Calculated properties

* Mg3FeCr8O16 (space group P1, no. 1): r2SCAN+U E_f -2.51 eV atom⁻¹
* Ba2NiSb2 (space group C2/m): r2SCAN+rVV10 E_f -0.90 eV atom⁻¹
* K3Cr2Cl7 (space group I4/mmm, no. 139): r2SCAN+U+rVV10 E_f -1.80 eV atom⁻¹
* KInCl2 (space group P4/mmm, no. 123): r2SCAN+rVV10 E_f -1.60 eV atom⁻¹
* Ca2PbCoCl8 (space group P2/m): r2SCAN+U+rVV10 E_f -1.92 eV atom⁻¹
* K2Pu2ZrSe6 (space group C2/m, no. 12): r2SCAN+rVV10 E_f -1.75 eV atom⁻¹
* C4H14Br2N2NiO6 (space group P2_1/c, no. 14): r2SCAN+U+rVV10 E_f -0.76 eV atom⁻¹
* Hf2(PO4)2(SeO4) (space group Cc, no. 9): r2SCAN E_f -2.53 eV atom⁻¹